Simulation summary

| compound | space group | system | functional | remark | result |
|---|---|---|---|---|---|
| SrMgS2O8 | R-3 | neutral O vacancy (4-fold site), 48-atom cell, from the pure elements | r2SCAN+D4 | - | ΔE$_f$ 3.21 eV |
| Ir$_3$Fe | Pm$\bar{3}$m | Au on the Fe site ($\mathrm{Au_{Fe}}$), 1 of 8 replaced | DFT (r2SCAN) | doubtful | substitution energy E$_{sub}$ 2.05 eV |
| Pd2Cu3 | C2/m | Li substituting for Pd, 1 in 12 | AM05 | - | density of states N(E) averaged over approximately E$_F$ ± 0.4 eV 0.377 states/eV per atom |
| ZnN$_2$H$_4$Te | P2$_1$ | - | HLE17 | - | calculated widest gap in the density of states around E$_F$ 2.974 eV; calculated energy of the lowest unoccupied state relative to the highest occupied state 2.974 eV |
| Ba2Pt4Ga3Sb | C222 | - | DFT (r2SCAN) | - | cell length a 6.491 Å; cell length b 6.546 Å; c 10.24 Å |
| MoTaN | P4/nmm | Ca on the Ta site ($\mathrm{Ca_{Ta}}$), 1 of 8 replaced | r2SCAN+rVV10 | - | substitution energy E$_{sub}$ 0.37 eV |
| PdRb$_2$Br$_4$Cl$_2$(101) surface | I4/mmm | 11.8-Å-thick slab | sX-LDA | doubtful: it includes the strain energy of another functional's geometry | surface energy γ 0.11 J m-2 |
| ZnPd$_7$As$_2$Te$_2$ | I4/mmm | neutral vacancy on the Pd sublattice ($\mathrm{V_{Pd}}$) (6-fold site), 24-atom supercell, elemental reference states | PET-OMat-S (machine-learned potential) | - | ΔE$_f$ 1.54 eV |
| RhIrW | P2$_1$/m | - | DFT (PBEsol) | - | formation energy per atom -0.28 eV atom⁻¹ |
| Cr | Pm$\bar{3}$n | substitutional Y ($\mathrm{Y_{Cr}}$) (12-fold site), 1 of 32 replaced | PET-OMat-S (machine-learned potential) | - | substitution energy E$_{sub}$ 4.32 eV |
| Cu2W2O7 | P-1 | - | DFT (r2SCAN) | - | cell volume per atom 12.2 Å³/atom |
| AlGa$_2$ScO$_6$(001) surface | C2/c | 5.2-Å-thick slab | BEEF-vdW | doubtful: it includes the strain energy of another functional's geometry | surface energy γ 0.98 J m-2 |